Simulation summary

PBE run on thortveitite-type Mg2As2O7 (space group C2/m), +2% uniaxial strain along [100] finished: energy relative to the unstrained cell = 1.347 meV/atom, uniaxial stress, positive in tension = 1.851 GPa
PET-OMAD-S (machine-learned potential) run on SnCu₃Ag₃Sb (space group No. 25), +2% biaxial strain in (001), no Poisson relaxation finished: energy relative to the unstrained cell = 8.905 meV/atom, mean in-plane stress, positive in tension = 3.963 GPa
rigid-ion Morse (force field) run on monoclinic ZrO₂, under uniaxial strain of -1% in the [001] direction finished: energy relative to the unstrained cell = 0.654 meV/atom, uniaxial stress, positive in tension = -1.897 GPa
EAM (force field) run on Co2AgCu (space group P2/m), +2.25% biaxial strain in the (001) plane, other dimensions held finished: energy relative to the unstrained cell = 12.86 meV/atom, mean in-plane stress, positive in tension = 6.700 GPa
MACE-MPA-0 (machine-learned potential) run on TiHfLaKO₆ (space group No. 25), (100) biaxial strain, ε = +2.4% finished: energy relative to the unstrained cell = 10.54 meV/atom, mean in-plane stress, positive in tension = 4.812 GPa
PET-MAD-S 1.6 (machine-learned potential) run on MoTiSi₂ (space group No. 31), [001]–[100] shear strain: +1.5% (remark: doubtful: it relaxed to a cell whose proportions differ from the given one's by over 8%) finished: energy relative to the unstrained cell = 1.077 meV/atom, shear stress = 1.615 GPa
PBE run on CdPbSSe (space group No. 160), under uniaxial strain of +2% in the [0001] direction finished: energy relative to the unstrained cell = 1.641 meV/atom, uniaxial stress, positive in tension = 1.089 GPa
BLYP run on Zr₂GeSiS₂ (space group No. 115), (001) biaxial strain, ε = -0.8% finished: energy relative to the unstrained cell = 1.802 meV/atom, mean in-plane stress, positive in tension = -1.897 GPa